formula  case  method  remark  result
HfO$_{2}$($\bar{1}$11) (monoclinic, fluorinated, 18.3 F/nm²)  one impact of a neutral 75 eV Ar atom, incident along the normal, aimed at a point 0.1 Å from the middle of the widest gap between the top atoms, on a line that passes 1.73 Å from F 1.0 Å above the top and 1.85 Å from F 0.3 Å above the top, slab at 0 K, depths below the host's highest atom, negative above it  r2SCAN molecular dynamics  one trajectory, not a mean  potential energy gained by the system at time 25.5 fs 10.95 eV; potential energy gained by the system at time 36.9 fs 16.86 eV; potential energy gained by the system at time 44.3 fs 21.07 eV; potential energy gained by the system at time 51.9 fs 24.39 eV; potential energy gained by the system at time 65.8 fs 28.58 eV; potential energy gained by the system at time 107.9 fs 32.15 eV
initially bare Si(100), with buckled dimers (p(2×2)), then modified (added HCl: 6.8 per nm²)  recoil ejection of Si2HCl3 from the surface, kick along the outward normal to the group Si2HCl3 as a whole, which has 2 Si-Si bonds to the surface and whose Si lies 3.16 Å below the highest atom, 1.18 nm² cell at 0 K, one trajectory after a recoil of 23.22 eV  r2SCAN molecular dynamics  -  potential energy gained by the system at time 75.73 fs 6.77 eV; potential energy gained by the system at time 87.21 fs 7.06 eV; potential energy gained by the system at time 101.1 fs 7.09 eV
initially bare α-quartz SiO2(0001), closed by siloxane bridges, then modified (added HF: 4.9 per nm²)  recoil ejection of SiF2 from the surface, kick along the outward normal to the group SiF2 as a whole, which has 2 Si-O bonds to the surface and whose Si lies 1.34 Å below the highest atom, 1.44 nm² cell at 0 K, one trajectory after a recoil of 17.77 eV  r2SCAN molecular dynamics  may be off, as the trajectory didn't conserve energy well  potential energy gained by the system at time 7.51 fs 2.35 eV; potential energy gained by the system at time 16.42 fs 5.70 eV; potential energy gained by the system at time 25.98 fs 8.49 eV; potential energy gained by the system at time 42.45 fs 11.21 eV; potential energy gained by the system at time 78.45 fs 13.87 eV; potential energy gained by the system at time 153.45 fs 11.81 eV